Simulation summary

With DFT (r2SCAN), we obtain for Ti₅Si₃(0001)//Si₀.₅Ge₀.₅(111) interface, S on Ge/Si site (incorporated dose: 0.63x10^14 at/cm2) (remark: another sort of site lies lower; the contact is strongly strained; an idealized interface; this method failed its lab check) an interface segregation energy with respect to a bulk-like site in Si₀.₅Ge₀.₅ of -3.65 eV and an interface segregation energy with respect to a bulk-like site in Ti₅Si₃ of -1.52 eV.
With DFT (r2SCAN), we obtain for H as an interstitial at the interface of SiO2 on Si(110), graded model (0.8×10¹⁴ per cm²) (remark: another sort of site lies lower; an idealized interface; this method failed its lab check) an E_seg (from bulk Si) of -0.70 eV and an upward shift of the SiO₂ band edges relative to silicon caused by the dopant of -0.08 eV.